compound; symmetry; system; functional; electronic density of states near the Fermi level (within about 0.2 eV) [states/eV per atom]
Mg2La3Pt2AuIn(010) slab; No. 38; 13.2 Å thick; HISS; 0.616
TiPd2In; Fm-3m; (110) surface, 11.2 Å film; optB88-vdW; 0.877
Sc5NiAg4; -; (110) film, about 9 Å thick (on the ordered crystal's own axes), with Cu for the outermost Ag; r2SCAN; 0.899
Ti2VMo2 intermetallic; -; thin film exposing the (0001) face, about 14 Å thick, orientation given in the ordered crystal's axes, with niobium in place of the outermost titanium; r2SCAN; 1.172